GGA-PBEsol predicts that randomly placed Ag atoms on Al sites in NiAl [Pm-3m] (6.1 per 100 lattice sites, or 12% of the Al sites) has a minimum interatomic distance r_min for Ag-Ag pairs of 2.80 angstrom, a shortest Ag–Al distance of 2.72 angstrom, a shortest Ag–Ni distance of 2.51 angstrom, a minimum interatomic distance r_min for Al-Al pairs of 2.79 angstrom, a shortest Al–Ni distance of 2.35 angstrom and a minimum interatomic distance r_min for Ni-Ni pairs of 2.62 angstrom.